Computed values

Formula  Space group  Case  Theory  Remark  Result
ceria (CeO2)  -  As substitutional on O  DD-RSH-CAM  r2SCAN misplaces the host's 4f levels; this method missed its lab check  transition level ε(+3/+5) measured from the VBM 3.28 eV; transition level ε(+3/+5) measured down from the CBM 1.86 eV
Aurivillius-phase SrBi2Ta2O9  Cmc21  Zn on Ta's site  DD-RSH-CAM  -  transition level ε(0/+2) measured from the VBM 1.25 eV; transition level ε(0/+2) measured down from the CBM 3.22 eV
β-Si3N4  P63/m  Fe substitutional on Si, spin magnetic moments of 4 and 5 μB in charge states 0 and -1, respectively  hybrid DFT (HSE06)  the spin is unsure; may be a broken-symmetry spin state  transition level ε(-1/0) measured from the VBM 0.74 eV; transition level ε(-1/0) measured down from the CBM 5.03 eV
tetragonal Zn2SnO4  P4122  Sr substitutional on Sn  hybrid DFT (HSE06)  a charge may not be stable; the host's gap may be too narrow  transition level ε(-1/0) measured from the VBM 1.32 eV; transition level ε(-1/0) measured down from the CBM 2.01 eV; transition level ε(-2/-1) measured from the VBM 1.40 eV; transition level ε(-2/-1) measured down from the CBM 1.93 eV
2H-WSe2  -  C substitutional on W  G0W0@r2SCAN + r2SCAN+rVV10 relaxation energies  a charge may not be stable; a doubtful quasiparticle; not converged with the cell's size; not checked against measurements  transition level ε(0/+1) measured from the VBM 0.12 eV
α-quartz SiO2  P3221  interstitial Cu, net spin 0 μB at charge +1 and 1 μB at charge 0  DFT (r2SCAN)  one charge is never the lowest (negative U); this method missed its lab check  transition level ε(0/+1) measured from the VBM 5.47 eV; transition level ε(0/+1) measured down from the CBM 1.13 eV
oxygen interstitial (O_i) in amorphous Ga2O3  -  site where the 0 charge state forms a peroxide anion, each O coordinated to two Ga, at 1.92 and 2.08 Å for one O and 1.89 and 2.10 Å for the other  hybrid DFT (HSE06)  a learned potential made the glass; not checked against measurements, and a related check on crystals missed; one site in one model; includes a lasting rearrangement of the glass  transition level ε(-2/0) measured from the VBM 2.00 eV
4H-SiC  P63mc  Mo substitutional on C, lattice site of multiplicity 2 and Wyckoff letter b, bonded to 4 Si, bond lengths averaging 1.88 Å  hybrid DFT (HSE06)  less sure for a partly filled d or f shell; the host's gap may be too narrow  transition level ε(+2/+3) measured from the VBM 0.43 eV; transition level ε(+2/+3) measured down from the CBM 2.71 eV; transition level ε(+1/+2) measured from the VBM 1.23 eV; transition level ε(+1/+2) measured down from the CBM 1.91 eV; transition level ε(0/+1) measured from the VBM 1.69 eV; transition level ε(0/+1) measured down from the CBM 1.44 eV
InSb  -  interstitial F atom  DD-RSH-CAM  an unsure finite-size correction; a lower state may be missing; spin-orbit coupling matters here, and is left out; a charge may not be stable; this method missed its lab check  transition level ε(-1/+1) measured from the VBM 0.04 eV; transition level ε(-1/+1) measured down from the CBM 0.40 eV
2H-MoSe2  -  Re substitutional on Mo  hybrid DFT (HSE06)  spin-orbit coupling matters here, and is left out; less sure for a partly filled d or f shell; a charge may not be stable  transition level ε(-1/0) measured from the VBM 1.37 eV; transition level ε(-1/0) measured down from the CBM 0.05 eV
Zn on Sn's site in free-standing monolayer SnS (puckered)  -  -  r2SCAN+rVV10 with spin–orbit coupling  depends on the cell's size; one charge is never the lowest in HSE06 (negative U); such values missed their lab check  transition level ε(0/+1) measured from the VBM -0.29 eV; transition level ε(0/+1) measured down from the CBM 2.08 eV; vacuum-aligned ε(+1/0) -5.25 eV
wurtzite ZnO  P63mc  vacancy of Zn, net spin 1 μB at charge -1 and 0 μB at charge -2  hybrid DFT (HSE06)  -  transition level ε(-2/-1) measured from the VBM 1.10 eV; transition level ε(-2/-1) measured down from the CBM 1.44 eV